Q: What does r2SCAN+U give for cryolite-type Na$_3$MnF$_6$?
A: The shear modulus G is 23.4 GPa, the modulus of elasticity is 61.1 GPa, the Poisson ratio (ν) is 0.30, the mass density is 3.19 g cm⁻³, the bulk modulus under hydrostatic loading is 51.7 GPa and the elastic anisotropy (universal index) is 0.31.